DFT results

| Crystal | Case | Functional | Remark | Arrhenius activation energy for the forward reaction (250 °C) [eV] | Common logarithm of the forward-reaction rate coefficient in s⁻¹ at 250 °C | log10 of the reverse rate constant in s⁻¹ at 250 °C | E_a,des of the gaseous product at 250 °C (Arrhenius) [eV] | Decadic logarithm of the rate constant for release of the gaseous product from the surface in s⁻¹ at 250 °C |
|---|---|---|---|---|---|---|---|---|
| amorphous Al2O3 with 7.2 OH per nm² | reaction C2H5S2* + H* → ethanedithiol at a full inhibitor layer of 1,2-ethanedithiol (bound by ethanedithiol + OH* → C2H5S2* + H2O; 2.7 per nm²), 1.11 nm² cell | transition-state theory on ωB97M-V//r²SCAN+rVV10 | r2SCAN+rVV10 missed its lab check on layers' densities and losses; one patch of a glass that a learned potential made; the reference surface relaxed to a lower form; the slab has a lower form | 0.35 | 9.8 | 9.0 | 1.06 | 7.4 |